Computed values

NiCrO(AsO4) [C2/c, monoclinic] by hybrid DFT (HSE06) -> calculated energy band gap 3.45 eV